First-principles data

With PET-OMAD-S (machine-learned potential), we obtain for CuHg2TlSe4 (space group Cm) a bulk modulus K of 51 GPa.